Calculated properties

decomposition of surface-bound CH2CF2 to surface-bound CHCF2 and hydrogen adatom on Ir(100) | RPBE//rev-vdW-DF2 | Ea from the adsorbed reactant 0.54 eV | ETS − E(gas-phase reactant) -0.26 eV
the reaction Al(CH3)2ClF* → Al(CH3)2Cl* + F* on Al/Ru-terminated RuAl(110) | r2SCAN+rVV10//rev-vdW-DF2 (remark: the same calculation in rev-vdW-DF2 missed its lab check; an adsorbate has partly split; only an estimate, as no saddle converged; the slab's lower magnetic state isn't used) | Ea from the adsorbed reactant 0.91 eV
elementary step MoOCl4* → MoCl4* + O* on the Si termination of Mo3Si(110) at 7.4 nm⁻² Cl precoverage, cell cross-section 1.35 nm^2 | r2SCAN+rVV10//rev-vdW-DF2 (remark: the same calculation in rev-vdW-DF2 missed its lab check on clean surfaces' barriers; the layer rearranges into a higher form than its reference, and a lower one may exist) | Ea from the adsorbed reactant 1.28 eV
the reaction RuOF4* → RuOF3* + F* on Ru(0001) precovered with 11.8 F per nm², 1.02 nm² cell | r2SCAN+rVV10//rev-vdW-DF2 (remark: the same calculation in rev-vdW-DF2 missed its lab check on clean surfaces' barriers) | Ea from the adsorbed reactant 0.35 eV | ETS − E(gas-phase reactant) -0.01 eV
reaction Al(N(CH3)2)3I* → Al(N(CH3)2)2I* + N(CH3)2* on Al/Cu-terminated θ-CuAl2(101) | rev-vdW-DF2 (remark: this method missed its lab check) | Ea from the adsorbed reactant 0.13 eV
surface reaction CH3CH2CH2CH2* → CH3CH2CH2CH* + H* over η2-CuAl(001) (Al/Cu termination, b < c < a setting) | r2SCAN+rVV10//rev-vdW-DF2 (remark: the same calculation in rev-vdW-DF2 missed its lab check; the barrier may be too low, as DFT didn't follow the whole path) | Ea from the adsorbed reactant 1.85 eV
reaction Rh(C2H4)2(Cp)* → Rh(C2H4)(Cp)* + C2H4* on Rh(211) precovered with 1.7 (Cp) per nm², cell cross-section 1.78 nm^2 | optB88-vdW//rev-vdW-DF2 (remark: the same calculation in rev-vdW-DF2 missed its lab check on clean surfaces' barriers; the layer rearranges into a higher form than its reference, and a lower one may exist; an adsorbate's ring lies on the surface, and has nearly left its metal; an adsorbed state may be short-lived; the search may have missed a lower arrangement of the layer) | Ea from the adsorbed reactant 0.02 eV
reaction MoCp2Cl2* → MoCpCl2* + (Cp)* on Mo(110) precovered with 3.4 C2H5 per nm², cell cross-section 1.75 nm^2 | optB88-vdW//rev-vdW-DF2 (remark: the same calculation in rev-vdW-DF2 missed its lab check on clean surfaces' barriers; an adsorbed state may be short-lived; it may split as it lands; only an estimate, as no saddle converged) | Ea from the adsorbed reactant 0.79 eV